{"compound": "(110)-oriented antiperovskite AlLa3N surface", "space_group": "No. 221", "method": "r²SCAN", "surface energy σ [J/m2]": 0.98}
{"compound": "Ca8Ni", "space_group": "Fm-3m", "method": "r²SCAN", "remark": "the magnetic order is undecided", "maximum atomic magnetic moment μ_max [μ_B]": 0.04, "spontaneous magnetization [T]": 0.01, "absolute value of the spin polarization at E_F [%]": 2}
{"compound": "Ho6RuO12", "space_group": "R-3", "method": "r²SCAN", "volume [Å³ per atom]": 13.2}
{"compound": "NaTa3O8", "space_group": "P21/c", "method": "HSE", "optical permittivity ε_opt": 4.22, "frequency of the lowest Γ-point optical mode [1/cm]": 45, "highest optical phonon frequency for q → 0 including the nonanalytic term [1/cm]": 946}